First-principles data

| Compound | Space group | Case | Theory | Electronic density of states near the Fermi level (within about 0.4 eV) [states/eV per atom] |
|---|---|---|---|---|
| Ta14WMo | P4/mmm, no. 123 | H_{i}⁰ defect, cell size N_atoms = 32 | DFT-PBEsol | 1.113 |
| CaZn2Sb2 | Amm2, no. 38 | - | DFT-r2SCAN | 0.110 |